Calculated properties

Within r²SCAN+rVV10, a-Ge40As22Se38 (remark: a learned potential made the glass) is found to have a density of 4.81 g/cm³. a-Ge8Te32Se60 was studied in r²SCAN+rVV10 (remark: a learned potential made the glass), where its density equals 4.86 g/cm³. Within r²SCAN+rVV10, amorphous 34.2Ta2O5·47SiO2·18.8HfO2 (remark: a learned potential made the glass; the cells have voids) is found to have a harmonic heat capacity (500 K) of 0.422 J/(g K) and a harmonic heat capacity (600 K) of 0.441 J/(g K). Within r²SCAN with HSE06's shift, a-Ge22As38Te40 (remark: a learned potential made the glass; this method failed a lab check: Tauc gap, between like materials) is found to have a calculated Tauc gap of 0.700 eV. amorphous Si8Se78Te14 was studied in r²SCAN+rVV10 (remark: a learned potential made the glass), where its density equals 4.246 g/cm³, its Young's modulus equals 12.450 GPa, its mean coordination equals 2.183, its mean bond length equals 2.401 Å and its formation energy equals -0.019 eV/atom. amorphous 87SiO2·8.5Al2O3·4.5Na2O was studied in r²SCAN+rVV10 (remark: a learned potential made the glass; the cells have voids), where its density equals 2.30 g/cm³. a-Ge26Si7Te67 was studied in r²SCAN with HSE06's shift (remark: a learned potential made the glass; this method failed a lab check: Tauc gap, between like materials), where its calculated Tauc gap equals 0.621 eV. Indium incorporated on the silicon site (InSi) in a-Si42.86N57.14 (at.%) was studied in hybrid DFT (HSE06) (remark: this method failed its lab check in oxides; a learned potential made the glass; the carrier often lies away from the defect), where its standard deviation over sites of the transition level above valence band (0/-1) equals 0.34 eV, its standard deviation over sites of the transition level above valence band (-1/-2) equals 0.24 eV, its standard deviation over sites of the transition level above valence band (-2/-3) equals 0.43 eV and its standard deviation over sites of the transition level above valence band (-1/-3) equals 0.21 eV. Within r²SCAN+rVV10, amorphous 64HfO2·36SrO (remark: a learned potential made the glass) is found to have a harmonic heat capacity (500 K) of 0.348 J/(g K) and a harmonic heat capacity (600 K) of 0.358 J/(g K). amorphous 78Al2O3·22La2O3 was studied in r²SCAN+rVV10 (remark: a learned potential made the glass), where its density equals 4.04 g/cm³. Within r²SCAN+rVV10, amorphous 55.6PbO·11.1Bi2O3·11.1BaO·22.2TeO2 (remark: a learned potential made the glass) is found to have a mean Born charge (Ba) of 2.85 e, a mean Born charge (Bi) of 3.54 e, a mean Born charge (O) of -2.34 e, a mean Born charge (Pb) of 2.75 e and a mean Born charge (Te) of 3.31 e. amorphous 82.4HfO2·17.6Nb2O5 was studied in r²SCAN+rVV10 (remark: a learned potential made the glass), where its electronic dielectric constant equals 4.58 and its static dielectric constant equals 22.1.